First-principles data

HSE06 on r2SCAN geometries predicts that an O atom (bonded to 2 In and 1 Zn; 2.86 Å from the defect) at an O vacancy (charge +2; the missing O was bonded to 3 In and 1 Ga; nearest metals Ga at 2.1 Å, In at 2.4 Å, In at 2.4 Å, In at 2.6 Å and In at 3.1 Å) in amorphous InGaZnO4 of low density (5.53 g/cm³) (remark: such values missed their lab check; a learned potential made the glass) has a quadrupole coupling C_Q of ¹⁷O of 6.70 MHz.